formula; space group; method; remark; E_form [eV per atom]
La3AgN3; P4/mmm; DFT (PBEsol); -; -1.12
tetragonal Sr3Al; P4/mmm; DFT (PBEsol); -; -0.05
orthorhombic W2Ru3IrCo2; Pmm2; SevenNet-0 (machine-learned potential); -; -0.10
orthorhombic Ti3Nb2VGeSi2; Amm2; PET-MAD-S 1.6 (machine-learned potential); -; -0.62
monoclinic Tl2PdHg2Cl8; C2/m; rVV10; -; -0.89
MgSc2SnO; P4/mmm; MACE-MPA-0 (machine-learned potential); -; -1.14
orthorhombic MgLa3S; Pmmm; optB86b-vdW; -; -0.79
rhombohedral RbK2Cu3Sb2; R-3m; PET-MAD-S 1.6 (machine-learned potential); -; -0.31
Ti5Pt4NiGe5; R3m; DFT (PBEsol); -; -0.85
In2GaBSb4; I-42m; DFT (r2SCAN); -; 0.02
cubic MgPdNiIn; F-43m; PET-OMat-S (machine-learned potential); -; -0.41
trigonal SnSi5Ge6; P3m1; DFT (PBEsol); -; 0.06
Al2CS; R-3m; DFT (PBEsol); -; -0.45
orthorhombic TaV3Ge8; Immm; SOGGA11; doubtful: it includes the strain energy of another functional's geometry; -0.23
monoclinic Pb2LaTaO6; C2/m; DFT (PBEsol); -; -2.38
Y2InGa; P4/mmm; DFT (r2SCAN); -; -0.64
HfZr2NbO8; I4/mmm; DFT (PBEsol); -; -3.26
Ta3PdSi3; C2/m; TM; doubtful: it includes the strain energy of another functional's geometry; -0.57
hexagonal Mo4GeC2P; P-6m2; SCAN+rVV10; -; -0.11
Na4GaBr5; C2/m; hybrid DFT (HSE06); -; -1.51
orthorhombic Cd3ZnS2Te2; Pmm2; WC; doubtful: it includes the strain energy of another functional's geometry; -0.49
hexagonal In4SiC4; P6_3mc; BLYP; doubtful: it includes the strain energy of another functional's geometry; 0.90
orthorhombic SnPb3; Pmmn; hybrid DFT (HSE06); doubtful: it includes the strain energy of another functional's geometry; 0.19
tetragonal CoAu7Si2; I4/mmm; MS0; doubtful: it includes the strain energy of another functional's geometry; 0.10